Calculated properties

a-GaZnO (Ga:Zn = 5:1), O atom (bonded to 3 Ga; 2.70 Å from the defect) at an O vacancy (charge 0; the missing O was bonded to 3 Ga; nearest metals Ga at 1.4 Å, Ga at 1.6 Å, Ga at 2.6 Å, Ga at 3.3 Å and Ga at 3.3 Å) | LAK on r2SCAN geometries (remark: such values missed their lab check; a learned potential made the glass; includes a lasting rearrangement of the glass) | electric quadrupole coupling constant C_Q of the O-17 nucleus 3.67 MHz
H2S-covered zinc-blende ZnS(110) (one molecule per topmost Zn, degree of dissociation into SH and H equal to 1/3), loss peak (mostly the scissor of SH2 bonded to Zn) in the infrared difference spectrum (after less before, reacting groups only, field normal to the surface, 20 cm-1 line width) of the step S-H* + SiMe3(NMe2) → S-SiMe3* + HNMe2, 1.2 nm² supercell | r2SCAN+rVV10 (remark: the product may have lower forms) | band position (harmonic approximation) 1164 cm^-1
(Na, Ta) co-substituted perovskite SrTiO3 (2 Na on Sr sites and 2 Ta on Ti sites per 8 formula units), SG Cm, 1 SQS, stress = 0, pseudocubic a ≤ b ≤ c | r2SCAN+rVV10 (remark: not checked against measurements; the cell is polar, so this may be a frozen ferroelectric's response; omits the quantum motion that keeps real SrTiO3 non-polar; includes local shifts around the defects) | ionic polarisation using formal charges 14.1 μC/cm2
monoclinic gallium oxide, Ag dopant on a Ga site (Ag_Ga), charge -1, spin 1/2, on the Ga site with 6 O at a mean 2.00 Å, about C1 symmetry, nucleus: Ag with 6 O at 2.08 to 2.41 Å, part of the defect and with the most spin | PBEsol on HSE06 geometries (remark: transition-metal guests' couplings missed their lab check; the orbital term is left out, and may be large) | isotropic hyperfine coupling constant of ¹⁰⁷Ag 56.9 MHz | anisotropic ¹⁰⁷Ag hyperfine constant b (A_∥ = a + 2b) 31.3 MHz
a single Zn adatom on Au(111) | RPBE (remark: the same calculation in r2SCAN+rVV10 missed its lab check on barriers) | lowest hopping diffusion barrier 0.080 eV | energy barrier for the exchange mechanism with a surface atom 0.315 eV
adsorbate-free Ir(111) surface, ordered monolayer of the alcohol C18H38O (R-OH → RO* + ½ H2, R = octadecyl), surface density 3.93 molecules per nm², 1 in each cell | BEEF-vdW on rev-vdW-DF2 geometries (remark: not checked against measurements; a thicker slab probably binds a little more strongly) | ΔE_rxn per molecule (vs uncoated surface + gas, negative if favourable) -0.87 eV
the gas-phase abstraction ScBr3 + SiCl3 → ScBr2 + SiBrCl3 | PW6B95-D3(BJ) on a saddle from the learned potential OrbMol-v2 (remark: not checked against measurements; DFT didn't confirm this saddle) | relative electronic energy of the doublet TS (separated reactants = 0) -45.2 kJ mol⁻¹
inward diffusion of O at the Si/Ti-terminated C54-TiSi2(131) surface, axes a < b < c, the most weakly bound atom of an adsorbed layer of 5.4 O atoms/nm² (4 per cell), with the others left on the surface, from its most stable site on the surface to that up to 2.15 Å deep | RPBE + harmonic transition-state theory on rescaled rev-vdW-DF2 geometries and vibrations (remark: not checked against measurements; a lower route may have been missed; the saddle leads to a state with another adatom moved) | base-10 logarithm of the rate constant in s⁻¹ at 200 °C -7.8 | base-10 logarithm of the rate constant in s⁻¹ at 300 °C -4.2 | base-10 logarithm of the rate constant in s⁻¹ at 400 °C -1.6